Computed values

* Au₄Ba₃La [Im3̄m]: r2SCAN crystal density 9.26 g cm⁻³, ΔE vs. competing phases 72 meV per atom, cohesive energy 3.70 eV/atom, density of states at the Fermi energy 0.84 per eV per atom
* B₂C₆Ca [Fmm2], (010) slab: r2SCAN+rVV10 (remark: may be polar) surface energy σ 1.10 J/m^2
* O₄SeZn [F4̄3m]: HSE06 calculated Eg 4.86 eV
* strontianite (CO₃Sr): r2SCAN magnetic moment 0.00 μ_B/atom